First-principles data

Compound & Space group & System & Method & Bulk modulus B [GPa] \\
\hline
ReSSe & R3m, No. 160 & - & rev-vdW-DF2 & 48 \\
Mg$_3$Zn$_5$Te$_8$ & Pmm2, No. 25 & Pmm2-type order, 54% pairs of dissimilar atoms & PET-MAD-S 1.6 (machine-learned potential) & 42 \\